Simulation summary

Calculations on N substituting for O near the a-HfO2/a-In3GaZn2O8 interface (d_int = 2.6 Å (in a-In3GaZn2O8, from interface #1)) with r2SCAN (remark: one site in one model; a metastable level in HSE06; the glass itself may hold the carrier; the same calculation in HSE06 missed its lab check) yield a transition level above valence band of amorphous In3GaZn2O8 (0/-1) of 0.55 eV.

With r2SCAN, we obtain for Al on In's site near the interface of amorphous Al2O3 on amorphous In3GaZn2O8 (2.3 Å into the amorphous In3GaZn2O8 from interface 1, at a site bonded to 5 O) (remark: one site in one model; a metastable level in HSE06; the glass itself may hold the carrier; the same calculation in HSE06 missed its lab check) a transition level above valence band of amorphous In3GaZn2O8 (+1/0) of 0.14 eV.